1. TaTiSi in F-43m: MACE-MPA-0 (machine-learned potential) minimum optical phonon frequency ω_min at the Γ point (imaginary modes negative) 133.7 cm⁻¹